harmonic transition-state theory on r2SCAN+rVV10//rev-vdW-DF2 predicts that the loss of one H atom from adsorbed CH$_3$OH to the Mo(111) surface, leaving CH$_3$O* and H* (remark: the same calculation in rev-vdW-DF2 missed its lab check on barriers) has a log10(k$_f$/s⁻¹) at 200 °C of 9.7, a log10(k$_f$/s⁻¹) at 300 °C of 10.3, a log10(k$_f$/s⁻¹) at 400 °C of 10.7, a log10(k$_{rev}$/s⁻¹) at 300 °C, per site at unit coverages of -1.5 and a log10 of the reactive uptake coefficient per gas-surface collision at T = 300 °C of 0.0.